Q: What does DFT-r2SCAN give for As incorporated on the N sublattice in cubic MgNZr3 (space group #221) (1/8 substitution)?
A: The energy of substitution is 4.02 eV.

Q: What does r²SCAN+D3(BJ) give for a neutral Cu-on-Al antisite defect in tetragonal Al2Au7Cu (space group #139) (30-atom host supercell)?
A: The density of electronic states g(E) within roughly 0.4 eV on either side of the Fermi level is 0.299 states/eV per atom.

Q: What does DFT-HSE06 give for Sr incorporated on the Mg sublattice in tetragonal As4BeMgSn2 (space group #82) (1/4 substitution) (remark: doubtful: it includes the strain energy of another functional's geometry)?
A: The energy of substitution is 0.71 eV.

Q: What does DFT-r2SCAN give for monoclinic O14PbSrTi6 (space group #6)?
A: The mean atomic volume is 12.2 Å^3/atom.

Task: estimate the DFT-PBEsol result for In incorporated on the Al sublattice (next to 3 Ag, 6 Al and 3 Cu) in rhombohedral Ag2Al4Cu (space group #160) (1/16 substitution).
Answer: density of electronic states g(E) within roughly 0.4 eV on either side of the Fermi level 0.344 states/eV per atom

Task: estimate the DFT-r2SCAN result for the (11-20) surface of hexagonal BaBiCu (space group #187) (d_slab = 6.9 Å).
Answer: ionization potential (IP) 3.26 eV

Q: What does DFT-PBEsol give for the (10-10) surface of hexagonal Al2PZr6 (space group #189) (d_slab = 19.5 Å)?
A: The surface formation energy is 1.96 J/m2.

Q: What does DFT (LDA) give for a film, in (100) orientation, of Pt3Ti (t ≈ 8 Å, outermost Pt atoms replaced with Ir)?
A: The density of electronic states g(E) within roughly 0.2 eV on either side of the Fermi level is 0.910 states/eV per atom.

Task: estimate the DFT-PBEsol result for the (11-20) surface of rhombohedral Co3Mn3Si2 (space group #160) (d_slab = 9.8 Å) (remark: doubtful: the cells may be in different spin or electronic states, so their differences needn't come from the stated change).
Answer: surface formation energy 2.46 J/m2

Task: estimate the PET-OMat-S (machine-learned potential) result for monoclinic Ag4MnPt4 (space group #8).
Answer: mean atomic volume 16.3 Å^3/atom

Q: What does TM give for the (010) surface of monoclinic IrPSb (space group #14) (d_slab = 12.3 Å)?
A: The ionization potential (IP) is 4.91 eV.

Q: What does DFT-PBEsol give for tetragonal HI2K (space group #140)?
A: The reciprocal of the direction-averaged inverse hole effective mass is 0.694 m_e, the G_VRH is 5.81 GPa, the Young's modulus (Voigt–Reuss–Hill average) is 14.85 GPa, the single-crystal elastic constant C11 is 22.93 GPa, the single-crystal elastic constant C12 is 11.94 GPa and the single-crystal elastic constant C13 is 5.90 GPa.

Q: What does WC give for Ru incorporated on the Ni sublattice (site 1 of 2) in alpha-nickel molybdate (1/4 substitution)?
A: The total spin moment ms of the cell is 6 Bohr magnetons and the highest spin moment of any atom is 1.523 Bohr magnetons.

Q: What does vdW-DF3-opt1 give for La6PtZn5 (space group Cmmm)?
A: The density of electronic states g(E) within roughly 0.4 eV on either side of the Fermi level is 0.877 states/eV per atom.

Q: What does DFT-PBEsol give for Al substituting for Ga (12-fold site) in Zr3IrGa5 (space group P31m) (1 in 15)?
A: The density of electronic states g(E) within roughly 0.4 eV on either side of the Fermi level is 0.436 states/eV per atom.

Q: What does DFT-HSE06 give for Nb incorporated on the Mo sublattice (next to 4 Mo, 2 Ta and 2 W) in orthorhombic ordered TaW1.5Mo1.5 (space group #25) (1/12 substitution)?
A: The density of electronic states g(E) within roughly 0.4 eV on either side of the Fermi level is 0.384 states/eV per atom.